crystal; space group; case; theory; remark; formation energy with Fermi level in mid gap [eV]
potassium germanium fluoride (K₂GeF₆); P3̄m1; Ga-on-Ge substitution, at the chemical potential limit most favorable to the defect; r2SCAN with HSE06 band edges; further charges may be stable; -0.58
RbDyO2; R-3m; O vacancy, in the growth that favours it most; r2SCAN with HSE06 band edges; further charges may be stable; 1.06
neodymium oxide chloride (NdOCl); P4/nmm; H at an interstitial site, at the chemical potential limit most favorable to the defect; r2SCAN with HSE06 band edges; -; 1.46
Be₂MgS₃; Cc; Ho-on-Mg substitution, at the chemical potential limit most favorable to the defect; r2SCAN with HSE06 band edges; further charges may be stable; 1.08